DFT results

formula & space group & case & theory & remark & workfunction [eV] & experiment \\
\hline
La2Rh2Pd(101) surface & #127 & t_film = 3.4 Å & optB88-vdW & - & 2.9 & - \\
Sc2HfZn6(10-10) surface & #191 & t_film = 19.3 Å & HISS & - & 4.2 & - \\
Ca3RhCu(001) surface & #59 & t_film = 12.9 Å & optB88-vdW & - & 3.4 & - \\
Fe & - & (0001)-cut slab, approximately 8 Å thick, with In on the outermost Fe sites & r2SCAN & doubtful & 2.7 & - \\
ScInAlN3(010) surface & #15 & t_film = 4.7 Å & TM & - & 4.9 & - \\
RuAgO4(010) surface & #2 & t_film = 14.4 Å & PBEsol & - & 5.5 & - \\
YNbSn(100) surface & #129 & t_film = 4.2 Å & HISS & - & 3.5 & - \\
Ta2AuAl(100) surface & #139 & t_film = 3.9 Å & HSE06 & - & 4.1 & - \\
Pt(110) surface & #139 & t_film = 7.1 Å & HSE06 & doubtful & 5.9 & Pt (Fm-3m): work function 5.5 eV (single crystal, (110) face) \\
CoNiCuAl3 & P4mm & (110) surface, 8.1 Å film & LDA & doubtful & 5.0 & - \\
Y2Pt4InGa(10-10) surface & #164 & t_film = 3.8 Å & v2-sregTM & - & 3.7 & - \\
ordered InP0.8As0.2(11-20) surface & #166 & t_film = 5.8 Å & HISS & - & 4.9 & - \\